Calculated properties

WC predicts that Zr$_3$Rh$_2$PdAl$_3$ [P$\bar{6}$2m] has a DOS within ~0.2 eV of E$_F$ of 0.502 states/eV per atom. LDA gives Cd$_2$Cu$_2$PAs [P$\bar{6}$m2] (in the unit cell of Ca$_2$Cu$_2$PAs) a DOS within ~0.2 eV of E$_F$ of 0.298 states/eV per atom. HSE gives rock-salt InSe [Fm$\bar{3}$m] a DOS within ~0.2 eV of E$_F$ of 0.459 states/eV per atom and a mean Fermi velocity ⟨v$_F$⟩ of 8.800 10⁵ m/s. GGA-PBEsol gives Cs$_2$Lu$_2$Bi$_2$S [I4/mmm] (uniaxial [100] strain of +1.6%) a DOS within ~0.2 eV of E$_F$ of 0.289 states/eV per atom, an elastic strain energy of 2.250 meV atom⁻¹ and a uniaxial stress (tension positive) of 1.286 GPa. r²SCAN predicts that Hf$_2$Ti$_4$AuSb [Pm] has a DOS within ~0.2 eV of E$_F$ of 0.715 states/eV per atom. r2SCAN+rVV10 predicts that Sc$_4$RhCo$_2$Zn [R$\bar{3}$m] (remark: doubtful: a missing or small moment may come from starting with too little spin, or none) has a DOS within ~0.2 eV of E$_F$ of 0.475 states/eV per atom. r²SCAN gives Na4Si3Ge [Pmm2] (on the lattice of Na4Ga3Ge) (remark: doubtful: it relaxed to a cell whose proportions differ from the given one's by over 8%) a DOS within ~0.2 eV of E$_F$ of 0.432 states/eV per atom. optB88-vdW predicts that MnFePd$_2$Ni$_4$ [P4/mmm] ((001)-plane biaxial strain: +1%, cell clamped out of plane) has a DOS within ~0.2 eV of E$_F$ of 0.740 states/eV per atom, a spin polarization P close to the Fermi level of -41.33 % and a maximum local spin moment of 3.494 μB.